| compound | symmetry | method | result |
|---|---|---|---|
| tetragonal La4PdZn3 | P4/mmm, #123 | r²SCAN | mean Bader atomic volume of lanthanum 24.8 Å³; mean Bader atomic volume of palladium 28.2 Å³; mean Bader atomic volume of zinc 26.9 Å³ |
| tetragonal Ni2RhPt | P4/mmm, #123 | r²SCAN | mean Bader atomic volume of nickel 10.2 Å³; mean Bader atomic volume of rhodium 14.6 Å³; mean Bader atomic volume of platinum 16.2 Å³ |
| monoclinic C14H10Cl2Cu2N4 | P21/c, #14 | r²SCAN+rVV10 | mean Bader atomic volume of copper 13.6 Å³; mean Bader atomic volume of carbon 10.2 Å³; mean Bader atomic volume of nitrogen 11.7 Å³; mean Bader atomic volume of hydrogen 6.2 Å³; mean Bader atomic volume of chlorine 30.9 Å³ |
| orthorhombic SrZn2GaGe | Imm2, #44 | r²SCAN | mean Bader atomic volume of strontium 18.8 Å³; mean Bader atomic volume of zinc 18.3 Å³; mean Bader atomic volume of gallium 19.8 Å³; mean Bader atomic volume of germanium 25.4 Å³ |